DFT results

With transition-state theory on rev-vdW-DF2//r²SCAN+rVV10, we obtain for the reaction O-H* + WF6 → O-WF5* + HF on amorphous SiO2 with a methylated surface, used as a model of SiOCH, having 2.8 Si-CH3 and 1.4 OH per square nanometer (1.45 nm² cell, gas at 10 Pa) (remark: this method missed its lab check on sticking probabilities; one patch of a glass that a learned potential made; the slab may have a lower form) a log10 of the site-normalized net reaction rate in s⁻¹ at 150 °C, with competing channels neglected of -6.9, a log10 of the site-normalized net reaction rate in s⁻¹ at 250 °C, with competing channels neglected of -5.7, a log10 of the site-normalized net reaction rate in s⁻¹ at 350 °C, with competing channels neglected of -4.9 and a log10 of the site-normalized net reaction rate in s⁻¹ at 450 °C, with competing channels neglected of -4.2.